Compound & Symmetry & Functional & Remark & Formation enthalpy [eV atom⁻¹] & measured \\
\hline
Ba$_2$AlTaO$_6$ & No. 123 & PBE & doubtful: it includes the strain energy of another functional's geometry & -2.94 & - \\
Zr$_2$HfO$_6$ & No. 71 & SevenNet-l3i5 (machine-learned potential) & - & -3.34 & - \\
HfZrTi$_2$N$_4$ & No. 12 & LDA & doubtful: it includes the strain energy of another functional's geometry & -2.36 & - \\
SnMgO2 & P4mm & MACE-MPA-0 (machine-learned potential) & doubtful: it includes the strain energy of another functional's geometry & -1.93 & - \\
HfCrCN & No. 160 & MACE-MPA-0 (machine-learned potential) & - & -0.76 & - \\
chalcopyrite AgGaS2 & I-42d & r2SCAN & - & -0.64 & formation enthalpy -302.8 kJ/mol (298 K, EMF) \\
TaWC$_2$ & No. 156 & PBEsol & - & 0.32 & - \\
Cs$_2$CdHgF$_6$ & No. 225 & PBE & - & -2.22 & - \\